Calculated properties

At the rev-vdW-DF2 level, Pd1 Se3 Si1 [P42_12] shows a heat of formation of -0.3 eV/atom.
At the r²SCAN+U level, Cs8Fe8SnGe15O48 [P1] shows a heat of formation of -1.9 eV/atom.
At the vdW-DF-cx level, F1 N1 Sn1 [P-3m1] shows a heat of formation of -0.8 eV/atom.
According to r2SCAN, Al5 Co4 Si1 [P3m1] has a heat of formation of -0.4 eV/atom.